Computed values

Formula & Symmetry & Theory & E$_{onset}$ (direct absorption, α = 1/μm) [eV] & Calculated offset of the absorption onset above the band gap [eV] & E$_{onset}$ (direct absorption, α = 10/μm) [eV] & α$_{direct}$ at λ = 589 nm [per μm] & Limiting efficiency of a 0.5-micrometre-thick solar cell based on the direct absorption spectrum [%] \\
\hline
ZnLa$_{2}$O$_{4}$ & Pnma, No. 62 & r2SCAN shifted to the HSE06 gap & 4.56 & 0.20 & 5.32 & 0.00 & 0.0 \\